Simulation summary

Y5Ga (space group P4/mmm); SevenNet-0 (machine-learned potential); elastic stiffness constant C44: 5.01 GPa; Poisson's ratio (Hill): 0.431; longitudinal wave speed cL in a polycrystal: 3.320 km s⁻¹; transverse sound velocity vt of the polycrystalline aggregate: 1.154 km s⁻¹; Debye characteristic temperature from elastic data: 126.1 K
Rh3PtAl4 (space group Pmmm), at 6 GPa; BEEF-vdW; calculated bandgap energy: 0.00 eV
ZnBeSi2As4 (space group I-4); PET-MAD-S 1.6 (machine-learned potential); G_VRH: 51.55 GPa; Young's modulus (Voigt–Reuss–Hill average): 125.4 GPa; elastic stiffness constant C11: 120.5 GPa; elastic stiffness constant C12: 49.83 GPa; elastic stiffness constant C13: 50.04 GPa; elastic stiffness constant C33: 121.5 GPa
KCaSb (space group P4/nmm); PET-MAD-S 1.6 (machine-learned potential); atomic volume: 38.8 Å³ per atom
RbTlSe (rubidium thallium selenide) (space group No. 160); r²SCAN; atomic volume: 37.6 Å³ per atom
Sn5S2Se3 (space group No. 139); PBEsol; D_calc: 5.891 g/cc; average nearest-neighbor distance: 2.882 angstrom; lattice parameter a: 4.148 angstrom; c: 29.31 angstrom; avg. NN distance at the Sn site (6 neighbors): 2.933 angstrom
Ti2HfSb (titanium hafnium antimonide) (space group No. 123); r²SCAN; D_calc: 8.573 g/cc; average nearest-neighbor distance: 2.909 angstrom; lattice parameter a: 3.521 angstrom; c: 6.186 angstrom; avg. NN distance at the Hf site (10 neighbors): 3.001 angstrom
ScRh2CuB (scandium rhodium copper boride) (space group No. 123); MS0 (remark: doubtful: the cell isn't fully relaxed); atomic volume: 13.3 Å³ per atom
TiHfCAs (space group No. 186); HSE06; E_f: -1.04 eV per atom
VRhSn intermetallic (space group No. 216); QSGW; calculated bandgap energy: 0.87 eV
MgCd2S3 (space group Immm); PBEsol; bulk modulus K: 83 GPa
Gd3Te2Se (space group No. 164); HSE06 (remark: not the ground state); transverse sound velocity vt of the polycrystalline aggregate: 1.951 km s⁻¹; Debye characteristic temperature from elastic data: 213.6 K